Computed values

Calculations on Ca2In6Cd in P-3m1 with MACE-MPA-0 (machine-learned potential) yield a Voigt–Reuss–Hill shear modulus of 7.69 GPa, a VRH-averaged elastic modulus E of 21.56 GPa, an elastic stiffness c11 of 48.12 GPa, an elastic stiffness c12 of 31.05 GPa, an elastic stiffness c13 of 29.76 GPa and an elastic stiffness c33 of 52.90 GPa.
With SevenNet-0+D3(BJ) (machine-learned potential), we obtain for CuAgBiO3 in Pc a Voigt–Reuss–Hill shear modulus of 16.56 GPa, a VRH-averaged elastic modulus E of 46.51 GPa, a VRH Poisson's ratio of 0.405, a longitudinal wave speed c_L in a polycrystal of 3.554 km s⁻¹, a shear sound speed (polycrystalline) of 1.421 km s⁻¹ and a Debye characteristic temperature from elastic data of 196.7 K.
With PET-OMAD-S (machine-learned potential), we obtain for Li2Al2SeS3 in P1 (P1 ordering, 58% unlike pairs) a Voigt–Reuss–Hill shear modulus of 19.97 GPa, a VRH-averaged elastic modulus E of 52.22 GPa, a highest zone-center phonon frequency of the computed cell of 515.4 1/cm, an energy relative to the C2 ordering of 71.83 meV/atom, a VRH Poisson's ratio of 0.307 and a longitudinal wave speed c_L in a polycrystal of 5.353 km s⁻¹.
Calculations on Ba3AsClBr2 in P4/mmm with LDA yield a Voigt–Reuss–Hill shear modulus of 17.29 GPa, a VRH-averaged elastic modulus E of 44.49 GPa, an elastic stiffness c11 of 88.60 GPa, an elastic stiffness c12 of 8.84 GPa and an elastic stiffness c13 of 7.84 GPa.
With PET-OMat-S (machine-learned potential), we obtain for YNiIn in C2/m a Voigt–Reuss–Hill shear modulus of 29.75 GPa, a VRH-averaged elastic modulus E of 78.84 GPa, a VRH Poisson's ratio of 0.325, a longitudinal wave speed c_L in a polycrystal of 4.065 km s⁻¹, a shear sound speed (polycrystalline) of 2.070 km s⁻¹ and a Debye characteristic temperature from elastic data of 250.6 K.
Calculations on YbPd2 in Fd-3m with PET-OMat-S (machine-learned potential) yield a Voigt–Reuss–Hill shear modulus of 47.49 GPa, a VRH-averaged elastic modulus E of 125.9 GPa, an elastic stiffness c11 of 167.2 GPa, an elastic stiffness c12 of 97.13 GPa, an elastic stiffness c44 of 58.22 GPa and a VRH Poisson's ratio of 0.326.
With LDA, we obtain for Cs2PdH6 in Fm-3m (on the lattice of Rb2PdH6) a Voigt–Reuss–Hill shear modulus of 3.64 GPa, a VRH-averaged elastic modulus E of 10.52 GPa, an elastic stiffness c11 of 35.66 GPa, an elastic stiffness c12 of 28.96 GPa and an elastic stiffness c44 of 3.86 GPa.
With PBEsol, we obtain for RbVN2 in Fd-3m a Voigt–Reuss–Hill shear modulus of 37.24 GPa, a VRH-averaged elastic modulus E of 100.4 GPa, an elastic stiffness c11 of 140.4 GPa, an elastic stiffness c12 of 95.52 GPa and an elastic stiffness c44 of 52.28 GPa.